First-principles data

Co3CuAl2 (space group P4mm), neutral Al vacancy (next to 4 Al, 9 Co and 1 Cu), 24-atom cell / MS0 / DOS near EF (about ±0.4 eV) 0.468 states/eV per atom / spin polarization near the Fermi level -27.51 % / total magnetization of the cell 18.26 Bohr magnetons / largest atomic spin magnetic moment 1.640 Bohr magnetons
Zn₄MgS₄Te (space group R3m) / HSE06 / calculated minimum direct band gap 1.278 eV
barium calcium zinc germanide BaCaZn₂Ge₂ (space group P-3m1), neutral Zn vacancy, 24-atom cell, chemical potentials of the pure elements / r²SCAN / formation energy 1.38 eV
intermetallic Y₄PtAl₃ (space group Pmm2) / HSE06 / DOS near EF (about ±0.4 eV) 0.596 states/eV per atom
intermetallic Ca₃Mg₄La (space group P4/mmm), neutral antisite La on the Ca sublattice (site 1 of 2), calculated in a cell of 32 atoms / HSE06 / DOS near EF (about ±0.4 eV) 0.770 states/eV per atom
magnesium tin cobalt fluoride MgSnCoF₆ (space group P312) / r2SCAN+rVV10 / total magnetic moment per atom 0.33 μB per atom
Rh2PtAl (space group I-4m2), In substituting for Al, 1 in 8 / PET-OMAD-S (machine-learned potential) / substitution energy 1.46 eV
yttrium vanadium nitride YVN₂ (space group P6₃/mmc) / PBEsol / elastic stiffness constant C44 155.5 GPa / Hill-averaged Poisson ratio 0.233 / aggregate compressional wave velocity VP 8.249 km s⁻¹ / transverse sound velocity vt of the polycrystalline aggregate 4.865 km s⁻¹ / Debye temperature from elastic constants 724.9 K
intermetallic CoNi₂Ga₆ (space group P-3m1), Li replacing Ni, 1 in every 8 substituted / PBEsol (remark: doubtful) / substitution energy 1.06 eV
lanthanum palladium aluminum silicide La₂Pd₄Al₃Si (space group P-4m2), In replacing Pd (site 2 of 3), 1 in every 16 substituted / HSE06 / DOS near EF (about ±0.4 eV) 0.486 states/eV per atom
ZnCd₄SeTe₄ (space group Cm), (010) facet, 6.7 Å thin film / r2SCAN+D4 / electron affinity (EA) 3.64 eV
intermetallic MnCo₃Al₄ (space group P4/mmm) / PET-OMat-S (machine-learned potential) / mean atomic volume 11.9 Å3/atom